Simulation summary

We ran TASK on H interstitial near the interface between HfO2 and In-terminated InP(001) (0.5 Å into the amorphous HfO2 from interface 2, the lower cation-terminated (001) face of InP against HfO2, bonded to 1 H at charge +1, bonded to 1 Hf + 1 In at charge -1) (remark: one site in one model; shallow levels aren't counted; the defect moves or rebonds away from this site) and found that its thermodynamically stable charge state for all Fermi levels in the InP gap is 1 e.